DFT results

Crystal & Space group & Method & Electron effective mass [electron masses] \\
\hline
monoclinic Ag4KCsRb2S4 & C2/m, No. 12 & r²SCAN & 0.15 \\